r²SCAN+rVV10 gives the reaction SiH2(g) → SiH2* (addition to dangling bonds; one Si atom bonds to the bare site) at a bare C atom on otherwise H-terminated diamond (110) surface (H* on an C next to the site, 1.07 nm² cell) an interatomic distance of the newly created Si-C bond in the reaction product of 1.94 Å.